Computed values

Compound	System	Theory	Remark	Result
dissociation of adsorbed CH₃ into adsorbed CH₂ and H on Ir(211) with 8.2 preadsorbed CH₃ per nm²	1.09 nm² cell	harmonic transition-state theory on rev-vdW-DF2	this method missed its lab check on clean surfaces' barriers; the barrier may be too high, as the path starts above the reactants' lowest state	log10 of the forward rate constant in s⁻¹ (200 °C) 8.3; log10 of the forward rate constant in s⁻¹ (300 °C) 9.1; log10 of the forward rate constant in s⁻¹ (400 °C) 9.7
transfer of one hydrogen atom from HCOOH* to the surface, leaving COOH*, on Rh(111) initially covered with 1.9 EtCp groups/nm²	1.57 nm² cell	harmonic transition-state theory on optB88-vdW//rev-vdW-DF2	the same calculation in rev-vdW-DF2 missed its lab check on clean surfaces' barriers	log10 of the forward rate constant in s⁻¹ (200 °C) 7.9; log10 of the forward rate constant in s⁻¹ (300 °C) 8.8; log10 of the forward rate constant in s⁻¹ (400 °C) 9.4; log10 of the backward rate constant in s⁻¹ (300 °C, per site at unit coverages) 3.3
the reaction (CH3)2NNH2* → N(CH3)2* + NH2* on Ru(0001) precovered with 1.3 PhEt per nm²	1.59 nm² cell, PhEt: ethylbenzene	harmonic transition-state theory on optB88-vdW//rev-vdW-DF2	the same calculation in rev-vdW-DF2 missed its lab check on clean surfaces' barriers; may be too fast, as any rise to the separated fragments isn't counted	log10 of the forward rate constant in s⁻¹ (200 °C) 10.8; log10 of the forward rate constant in s⁻¹ (300 °C) 11.2; log10 of the forward rate constant in s⁻¹ (400 °C) 11.6
reaction MoCp2Cl2* → Mo(cyclo[CCHCHCHCH])CpCl2* + H* on Mo(110) precovered with 14.3 Al per nm²	1.75 nm² cell	harmonic transition-state theory on RPBE//rev-vdW-DF2	may be too fast, as any rise to the separated fragments isn't counted	log10 of the forward rate constant in s⁻¹ (200 °C) 3.8; log10 of the forward rate constant in s⁻¹ (300 °C) 5.2; log10 of the forward rate constant in s⁻¹ (400 °C) 6.2; log10 of the reaction probability per collision from the gas (300 °C) -8.7
Langmuir–Hinshelwood step SiH₄* + Br* → SiH₃* + HBr* on the Si-terminated (101̄1) plane of hexagonal-phase MoSi₂	-	harmonic transition-state theory on r2SCAN+rVV10//rev-vdW-DF2	the same calculation in rev-vdW-DF2 missed its lab check on barriers; the surface itself rearranges	log10 of the forward rate constant in s⁻¹ (200 °C, per site at unit coverages) -7.8; log10 of the forward rate constant in s⁻¹ (300 °C, per site at unit coverages) -4.4; log10 of the forward rate constant in s⁻¹ (400 °C, per site at unit coverages) -2.0
Al(C₂H₅)₂F* dissociation to Al(C₂H₅)₂* + F* on the RuAl(110) surface exposing both Al and Ru	-	harmonic transition-state theory on optB88-vdW//rev-vdW-DF2	the same calculation in rev-vdW-DF2 missed its lab check on barriers	log10 of the forward rate constant in s⁻¹ (200 °C) 7.8; log10 of the forward rate constant in s⁻¹ (300 °C) 8.8; log10 of the forward rate constant in s⁻¹ (400 °C) 9.4; log10 of the backward rate constant in s⁻¹ (300 °C, per site at unit coverages) 12.9; log10 of the reaction probability per collision from the gas (300 °C) 0.0